DFT results

Al3PAsSb (space group Imm2); DFT-LDA; cell volume per atom 23.4 Å³ per atom